Simulation summary

Cs3NaU3S8 (space group R-3m)
functional: r²SCAN+rVV10
electron mass m* in the basal (ab) plane: 2.8 m₀

monoclinic MnN2Br2 (space group C2/m)
functional: r²SCAN+rVV10
effective electron mass in the a direction: 2.0 m₀
me*[010]: 17 m₀

monoclinic LiCm(CN2)2 (space group P21/m)
functional: r2SCAN
me*[010]: 3.4 m₀
electron effective mass at 7° from [101]: 15 m₀
electron effective mass along a direction 26° from [100]: 28 m₀

rhombohedral TbRbSeS (space group R3m)
functional: r²SCAN+rVV10
electron mass m* in the basal (ab) plane: 0.47 m₀
electron mass parallel to the c-axis: 0.68 m₀

monoclinic RuGdCa2O6 (space group Pc)
functional: r2SCAN
me*[010]: 1.3 m₀
effective electron mass in the a direction: 2.4 m₀

CsMo3O8 (space group P-3m1)
functional: r²SCAN+U
electron mass m* in the basal (ab) plane: 1.8 m₀
electron mass parallel to the c-axis: 24 m₀

monoclinic Zn2CdK2S4 (space group C2/m)
functional: r2SCAN
me*[010]: 0.27 m₀
electron effective mass at 4° from [10−1]: 0.28 m₀
conduction-band effective mass at 26° from the normal to the (001) plane: 0.31 m₀

trigonal InSiO3 (space group P-31m)
functional: r2SCAN
electron mass m* in the basal (ab) plane: 0.53 m₀
electron mass parallel to the c-axis: 0.25 m₀